- Hf3Si2 in P4/mbm, structure optimized with r2SCAN: PBEsol + Boltzmann transport with a constant mean free path (remark: the same calculation in r2SCAN missed its lab check; a component's sign depends on the scattering that is assumed) ordinary low-field Hall coefficient R_H for B ∥ a at 295 K (negative for electrons) 1.67 ×10⁻¹⁰ m³/C, ordinary Hall resistivity per unit field ρ_H/B at 295 K for weak B along c (negative for electron-like conduction) 1.49 ×10⁻¹⁰ m³/C, directionally averaged low-field Hall coefficient R_0 at T = 295 K 1.61 ×10⁻¹⁰ m³/C
- amorphous Si3N4 with 4.3 NH2 and 4.3 NH per 100 Å² of surface, bis(ethylbenzene)molybdenum adsorbed on a full inhibitor layer of acetic acid (bound by AcOH + NH2* → C2H3O2* + NH3; 4.3 per nm²), less one molecule per cell,, 1.16 nm² periodic slab, gas held at 10 Pa: transition-state theory on ωB97M-V//r2SCAN+rVV10 (remark: not checked against measurements; one patch of a glass that a learned potential made; the slab has a lower form; with estimated vibrations) log10 of the equilibrium fractional coverage by the intact molecule at 250 °C, ignoring reactions -3.1
- BH3(ads) on F-precovered Ir(111) with an F areal density of 13.6 × 10^14 cm⁻², 1.03 nm² surface supercell: optB88-vdW//rev-vdW-DF2 (remark: the same calculation in rev-vdW-DF2 missed its lab check on clean surfaces) adsorption energy E_ads (negative = bound) -0.24 eV
- a-In–Ga–Zn–O with cation ratio In:Ga:Zn = 3:1:1, In atom (bonded to 6 O; 3.57 Å from the defect) at interstitial H (charge -1; as H on metal; nearest metals Ga at 1.6 Å, Ga at 2.1 Å, Ga at 3.1 Å, In at 3.2 Å and In at 3.2 Å): r2SCAN (remark: such values missed their lab check, which had only other elements; a learned potential made the glass; usually not the lowest form at this charge) ¹¹⁵In NMR quadrupolar coupling parameter C_Q -231 MHz, quadrupolar asymmetry 0.88
- OH-covered monoclinic HfO2(-111) (2.3 terminal OH nm⁻², 2.3 bridging OH nm⁻², 2.3 H2O nm⁻²), band of the bend of OH bonded to two Hf (the higher in wavenumber of 2 such; 3 modes per cell), 1.3 nm² supercell: rev-vdW-DF2 (remark: not checked against measurements) out-of-plane IR intensity per cell 9.4 km/mol
- InGaZnO4 (amorphous, low density, 5.24 g/cm³), Ga atom (bonded to 4 O; 2.43 Å from the defect) at interstitial H (charge +1; as a hydroxyl; nearest metals Ga at 2.4 Å, Zn at 2.5 Å, In at 2.9 Å, Zn at 2.9 Å and Zn at 3.0 Å): r2SCAN (remark: not checked against measurements; a learned potential made the glass; includes a lasting rearrangement of the glass; without the cell's charged background, about 0.2 eV higher per unit of positive charge; with the core hole its sign may differ) Ga 1s binding energy shift in the initial-state approximation, relative to the Ga mean in the pristine film 0.36 eV, defect-induced initial-state shift in the Ga 1s binding energy of the same atom 0.31 eV
- gaseous SiPh, name: phenylsilicon: ωB97X-D3(BJ) distance from the silicon centre to a ligand carbon atom 1.873 Å
- SiO2 on (001)-oriented Si, O atom (bonded to 2 Si at 1.61 to 1.62 Å with an angle of 131°; 3.4 Å from the defect's centre; 1.4 Å into the amorphous SiO2 from the interface) at a Si dangling bond (backed by three Si, a model of the Pb1 centre) (charge 0; spin moment 1 μB; 0.7 Å into the Si from the interface) in a stack: PBEsol ΔSCF on HSE06 geometries (remark: atoms' shifts narrowly missed their lab check; one small model of the interface; the mean of any spin-split line) O 1s binding energy shift with respect to the same atom without the defect -0.04 eV
- the reaction Ni(iPr-amd)2(g) + 2 SiH4(g) → NiSi2(s) + 2 CH3CH(CH3)NCHCH3(g) + 2/3 CH3CHCH2(g) + 2 CH3CN(g) + 5 H2(g), iPr-amd: N,N'-diisopropylacetamidinate: ωB97M(2) with measured sublimation enthalpies and rev-vdW-DF2's formation energy of the solid (remark: the same calculation in ωB97M-V missed its lab check) reaction enthalpy at 298 K 0.81 eV
- Si–O bond cleavage in Si(OSiH3)2Cl-OSiH3 (a cluster model of SiO2) by H3PO4 in aqueous solution, 3 added explicit waters, c(etchant) = 1 mol/L, along the associative path: LC-ωPBE-D3(BJ)/SMD//B3LYP-D4 (remark: this method missed its lab check) free energy of activation ΔG_act (25 °C, max. rise from reactants or any prior minimum) 72.9 kJ mol⁻¹, log10 k (Eyring, per bond, k in s⁻¹, 25 °C, 1 M etchant) 0.0
- gas-phase dissociation GeMe3(CF3)⁺ → GeMe3 + CF3⁺: ωB97M-V//ωB97X-D3(BJ) (remark: not checked against measurements) ΔE of dissociation at 0 K 3.07 eV
- m-HfO2(001) on a-SiO2, Hf atom (bonded to 6 O at 2.04 to 2.30 Å and 1 H at 2.07 Å; bonded to the added H; 1.4 Å into the monoclinic HfO2 from the interface) at an O vacancy with added 2 H (charge +2; 0.9 Å into the monoclinic HfO2 from the interface) in a stack: r2SCAN ΔSCF on HSE06 geometries (remark: atoms' shifts narrowly missed their lab check; one small model of the interface; the frozen core made Hf's shifts 21% too large in test molecules) ΔE_B(Hf 4f) relative to the average inside defect-free monoclinic HfO2 1.44 eV
- oxygen-vacancy–fluorine complex near the interface of an amorphous SiO2 film on amorphous InGaZnO4, 1.2 Å into the a-InGaZnO4 from interface 2: HSE06 (remark: one site in one model; not checked against measurements) E_b(F) at constant q = +1 (vs. free F atom, E_b > 0 means bound) 5.57 eV, energy released on binding a free F atom, with the Fermi level at the conduction-band minimum of amorphous InGaZnO4 4.73 eV
- gas-phase reaction Mo(O)HBr2 → MoOBr + HBr: r2SCAN-D4//PBE0-D3(BJ) (remark: not checked against measurements; the saddle lies below the separated products; the products need a change of spin) single-step barrier height in enthalpy at 298 K 243.1 kJ mol⁻¹
- diamond cubic Si in Fd-3m, In on Si's site next to interstitial C, charge 0, spin 1/2, about Cs symmetry, nucleus: Si with 4 Si at 2.33 to 2.36 Å, 3.41 Å from the atom with the most spin, mean of 2 alike: HSE06 (remark: sensitive to the k-mesh; the isotropic part lacks core polarization) smallest-magnitude principal value of the ²⁹Si hyperfine tensor -20.9 MHz, median-magnitude eigenvalue of A(²⁹Si) -21.4 MHz, largest-magnitude principal value of the ²⁹Si hyperfine tensor -37.2 MHz
- amorphous In-Ga-Zn oxide (In:Ga:Zn = 1:4:1), H atom (neighbours Ga at 1.60 Å (which has 4 O), Ga at 1.66 Å (4 O); nearest O at 2.27 and 2.30 Å) at interstitial H (charge -1; as H on metal; nearest metals Ga at 1.6 Å, Ga at 1.7 Å, Ga at 2.9 Å, Ga at 3.1 Å and Ga at 3.2 Å): r2SCAN (remark: such values missed their lab check, which had only other elements; a learned potential made the glass; usually not the lowest form at this charge) ²H quadrupole coupling constant C_Q 0.103 MHz, quadrupolar asymmetry 0.18
- a-In–Ga–Zn–O with cation ratio In:Ga:Zn = 2:1:2, O atom (neighbours Ga at 1.81 Å (which has 4 O), In at 2.01 Å (4 O), Zn at 2.02 Å (4 O); 1.88 Å from the defect) at an O vacancy (charge +2; the missing O was bonded to 2 In, 1 Ga and 1 Zn; nearest metals Ga at 2.1 Å, Zn at 2.4 Å, In at 2.4 Å, In at 2.6 Å and Ga at 3.2 Å): HSE06 ΔSCF on r2SCAN geometries (remark: not checked against measurements; a learned potential made the glass; without the cell's charged background, about 0.2 eV higher per unit of positive charge) ΔBE(O 1s) relative to the O mean in the defect-free film 0.92 eV
- gas-phase reaction Ir(CH2CHCH2)(CO)3 + HCl → IrCl(CO)3 + CH3CHCH2: PW6B95-D3(BJ)//ωB97X-D3(BJ) (remark: the same calculation in ωB97M-V missed its lab check on activation energies; part of the path wasn't followed, so the barrier may be higher) activation enthalpy ΔH‡ at 298 K for the singlet pathway from isolated reactants 41.1 kJ mol⁻¹
- HfZrO4 in Pc, Mn on Hf's site, net spin 4 μB at charge -1 and 5 μB at charge -2: HISS (remark: this method missed its lab check) (-/2-) thermodynamic transition level above the valence band edge 3.07 eV, (-/2-) thermodynamic transition level below the conduction band edge 3.43 eV
- a-In–Ga–Zn–O with cation ratio In:Ga:Zn = 5:1:3, O atom (bonded to 3 In and 1 Zn at 2.11 to 2.35 Å), defect-free, melt-quenched sample 1: LAK on r2SCAN geometries (remark: such values missed their lab check; a learned potential made the glass) ¹⁷O QCC (C_Q) 3.59 MHz
- Ta5N6 in P6_3/mcm: r2SCAN formation energy -1.30 eV per atom
- the gas-phase reaction Hf(NH2)(NMe2)3 → Hf(NMe2)3 + NH2: PBE0-D3(BJ) (remark: not checked against measurements) bond strength as the dissociation enthalpy at T = 298 K 428.8 kJ mol⁻¹, entropy of reaction, ΔS_rxn (T = 298 K, P = 1 bar) 144 J/(mol K)
- the aqueous cleavage of the Y-O bond of Y(OH)2(H2O)-OSi(OH)3 (a cluster model of a silicate of Y) by H3PO4, 3 further explicit waters, etchant at 1 mol/L, a path on which the metal first binds the new group: ωB97M-V/SMD//B3LYP-D4 (remark: this method missed its lab check; includes the metal's uptake of water; the metal may hold too few waters; forms with a further bridge, which can be much lower, were left out) ΔG_RC relative to isolated reactants (T = 25 °C) -102.3 kJ mol⁻¹, ΔG‡(TS1) vs. separated reactants (Y–O formation, 25 °C) -89.6 kJ mol⁻¹, free energy of intermediate 1 (bond not yet cleaved, new ligand other than water bound to the metal) at 25 °C with respect to the separated reactants -132.0 kJ mol⁻¹, ΔG‡ of TS2 (2 H transfers) measured from the separated reactants at 25 °C -108.8 kJ mol⁻¹, ΔG of the second intermediate vs. separated reactants (bond intact, new ligand other than H2O on the metal, 25 °C) -118.3 kJ mol⁻¹, ΔG of the product complex vs. separated reactants (25 °C) -97.2 kJ mol⁻¹
- amorphous In-Ga-Zn oxide (In:Ga:Zn = 4:1:1), O atom (bonded to 2 In and 1 Ga at 1.88 to 2.13 Å), defect-free, quenched sample 1: LAK on r2SCAN geometries (remark: such values missed their lab check; a learned potential made the glass) ¹⁷O QCC (C_Q) 4.16 MHz